First-principles data

1. bare TiN(100), reaction 2 C8H17S* → C16H34S* + S* at a full inhibitor layer of 1-octanethiol (bound by OctSH → C8H17S* + ½ H2; 5.6 per nm²), 1.78 nm² cell: RPBE//r2SCAN+rVV10 (remark: r2SCAN+rVV10 missed its lab check on layers' densities and losses; a higher saddle may lie on the way) activation barrier 1.68 eV
2. Si0.5Ge0.5(100) with Si–Ge dimers each carrying OH on the Si and H on the Ge, the OH alternating sides along the row, reaction MoO2Cl2 → MoO2Cl* + Cl* (opening one of the surface's Si-Ge bonds), 1.22 nm² surface unit cell: HSE06-D3(BJ)//r2SCAN+rVV10 (remark: r2SCAN+rVV10 missed its lab check on barriers; a lower, reacted state exists; one random arrangement of the alloy; other bonds change too) activation barrier from the adsorbed state 0.88 eV
3. amorphous HfO2 with 6.7 OH/nm², reaction O-H* + Hf(OiPr)4 → O-Hf(OiPr)3* + iPrOH (Hf(OiPr)4 = tetraisopropoxohafnium) at a full inhibitor layer of aniline (bound by aniline + OH* → C6H6N* + H2O; 4.2 per nm²), 1.19 nm² surface unit cell: optB88-vdW//r2SCAN+rVV10 (remark: not checked against measurements; a surface atom is drawn up, over an unknown barrier; an unconfirmed saddle; crowded by its periodic images; one patch of a glass that a learned potential made) activation barrier from the adsorbed state 1.56 eV
4. bare Ru(0001), reaction Mn(EtCp)2 → C14H17Mn* + H* (by C-H scission; Mn(EtCp)2 = bis(ethylcyclopentadienyl)manganese), 1.01 nm² cell: r2SCAN+rVV10 (remark: this method missed its lab check on barriers; crowded by its periodic images; the adsorbed molecule has a nearly broken bond) activation barrier from the adsorbed state 0.26 eV